Simulation summary

formula  symmetry  theory  result
Rb2LiAlP2  Ibam, #72  r2SCAN+rVV10  atomic volume 24.4 Å³/atom
NaCrGe2Cl8  P-1  r2SCAN+U+rVV10  atomic volume 24.3 Å³/atom
TiTaSbO6  P-31c  r2SCAN meta-GGA  abs(CQ) for Ta 837 MHz; highest Ta NQR frequency 179 MHz; main component Vzz of the EFG tensor at Sb -2.34 ×10²¹ V/m²; (Vxx − Vyy)/Vzz at the Sb site 0.00; abs(CQ) for Sb 30.8 MHz; highest Sb NQR frequency 9.23 MHz
Sr5Ca  Amm2, #38  r2SCAN meta-GGA  formation energy from the elements -0.03 eV per atom